Calculated properties

r2SCAN ΔSCF predicts that a Ga atom (neighbours O at 1.84, 1.87 and 1.89 Å; H at 1.60 Å; nearest metal Zn at 2.72 Å; 1.6 Å from the defect) at interstitial H (charge -1; as H on metal; nearest metals Ga at 1.6 Å, Zn at 1.8 Å, Zn at 2.9 Å, Ga at 3.1 Å and Zn at 3.5 Å) in glassy InGaZnO₄ (remark: not checked against measurements; a learned potential made the glass; usually not the lowest form at this charge; includes a lasting rearrangement of the glass; without the cell's charged background, about 0.2 eV higher per unit of positive charge) has a Ga 2p XPS binding energy shift vs. the mean over Ga atoms in the defect-free film of 0.14 eV. HSE06 ΔSCF on r2SCAN geometries predicts that a Ga atom (neighbours O at 1.85, 1.89, 1.95 and 2.02 Å; H at 1.64 Å; nearest metal Ga at 3.17 Å; 1.64 Å from the defect) at interstitial H (charge -1; as H on metal; nearest metals Ga at 1.6 Å, Ga at 1.7 Å, Ga at 2.5 Å, Ga at 2.6 Å and Ga at 3.2 Å) in glassy Ga₂O₃ (remark: not checked against measurements; a learned potential made the glass; usually not the lowest form at this charge; without the cell's charged background, about 0.2 eV higher per unit of positive charge) has a Ga 2p XPS binding energy shift vs. the mean over Ga atoms in the defect-free film of -0.29 eV. r2SCAN ΔSCF gives a Ga atom (with a share of the trapped electrons; neighbours O at 1.88, 1.89 and 1.95 Å; nearest metal Ga at 2.57 Å; 1.76 Å from the defect) at an O vacancy (charge 0; the missing O was bonded to 2 Ga and 1 Zn; nearest metals Ga at 1.5 Å, Ga at 1.8 Å, Zn at 2.7 Å, Ga at 3.4 Å and Zn at 3.5 Å) in amorphous In-Ga-Zn oxide (In:Ga:Zn = 1:3:2) (remark: not checked against measurements; a learned potential made the glass) a Ga 2p XPS binding energy shift vs. the mean over Ga atoms in the defect-free film of -0.37 eV. r2SCAN ΔSCF gives a Ga atom (with a share of the trapped electrons; neighbours O at 1.86, 1.87 and 1.90 Å; nearest metal In at 2.66 Å; 3.66 Å from the defect) at an O vacancy holding one H (charge -1; as H on metal; the missing O was bonded to 2 In and 1 Ga; nearest metals Ga at 1.7 Å, In at 2.1 Å, Zn at 2.7 Å, In at 3.4 Å and Zn at 3.5 Å) in amorphous In-Ga-Zn oxide (In:Ga:Zn = 4:2:3) (remark: not checked against measurements; a learned potential made the glass; it may ionize in a larger cell; metals trap two of the electrons, and in HSE06 such forms are almost never as stable as charge +1; includes a lasting rearrangement of the glass; without the cell's charged background, about 0.2 eV higher per unit of positive charge) a Ga 2p XPS binding energy shift vs. the mean over Ga atoms in the defect-free film of -0.62 eV. PBEsol ΔSCF on HSE06 geometries gives a Ga atom (bonded to 4 N at 1.95 to 1.97 Å; 3.4 Å from the defect's centre; 6.1 Å into the Al0.25Ga0.75N from the interface at the N face (000-1) of GaN) at interstitial H (charge +1; 4.9 Å into the Al0.25Ga0.75N from the interface at the N face (000-1) of GaN) in a stack of pseudomorphic Al₀.₂₅Ga₀.₇₅N layer on a GaN(0001) substrate (remark: atoms' shifts narrowly missed their lab check; one small model of the interface; the alloy is an ordered stand-in) a change in the same atom's Ga 2p binding energy on introducing the defect of 0.33 eV, an initial-state Ga 2p binding energy shift relative to the same atom in the defect-free structure of 0.33 eV and a final-state term of ΔE_B(Ga 2p) relative to the same atom in the defect-free model of 0.00 eV. HSE06 ΔSCF on r2SCAN geometries gives the Fᵢ-Fᵢ complex in hexagonal GaN (charge -2, atom: Ga with 2 F at 1.91 Å and 3 N at 1.96 to 1.97 Å, 1.9 Å from the defect) (remark: such values missed their lab check, which had only other elements) a ΔBE(Ga 2p) vs. defect-free bulk of -0.45 eV. r2SCAN ΔSCF predicts that F_As in zinc-blende GaAs (charge 0, atom: Ga with 1 F at 2.02 Å and 3 As at 2.41 to 2.49 Å, 2.0 Å from the defect) (remark: such values missed their lab check, which had only other elements; one k-point can split like atoms by about 0.3 eV) has a ΔBE(Ga 2p) vs. defect-free bulk of 0.54 eV, a Ga 2p initial-state CLS vs. defect-free bulk of 0.33 eV and a final-state contribution to the Ga 2p core-level shift relative to the perfect crystal of 0.21 eV.